2H-WSe2 (P63/mmc) with Mn on 4.17% of the W sites (6.7×10²⁰ cm⁻³), bulk layered crystal, periodic array of neutral dopants, at the undoped r2SCAN+rVV10 lattice, site symmetry mm2, no spin-orbit coupling
functional: r2SCAN on r2SCAN+rVV10 geometries
remark: not checked against measurements; another form is close in energy, and other methods may prefer it
shift on doping of the fourth-lowest level into which the conduction band edge splits (majority spin): 0.263 eV
spectral weight of the fourth-lowest level into which the conduction band edge splits (majority spin): 16 %

Cl-doped 2H-WS₂ (P63/mmc) with 2.08% of S sites substituted (7.7×10²⁰ cm⁻³), layered bulk, q = 0 dopants in a periodic supercell, cell fixed at the host r2SCAN+rVV10 lattice, dopant site 3m, spin-orbit coupling not included
functional: LAK on r2SCAN+rVV10 geometries
remark: not checked against measurements; another form is close in energy, and other methods may prefer it; its carriers are neither clearly free nor bound
shift on doping of the fourth-lowest level into which the conduction band edge splits (majority spin): 0.006 eV
spectral weight of the fourth-lowest level into which the conduction band edge splits (majority spin): 25 %